DFT results

DFT (r2SCAN) run on MgRh₂Bi₄ (R3̄m, No. 166) finished: unit-cell parameter a = 4.519 angstrom, lattice parameter c = 29.01 angstrom
DFT (r2SCAN) run on (100) Co₂Pd₂Ni₃ surface (Imm2, No. 44), film thickness 3.9 Å finished: electron work function = 4.4 eV
DFT (r2SCAN) run on CsClF (I4/mmm), (110) surface, 6.0 Å film finished: surface energy per unit area = 0.1 J m-2
hybrid DFT (HSE06) run on MnSnS₄ (P2/m, No. 10) finished: calculated band-gap energy = 0.0 eV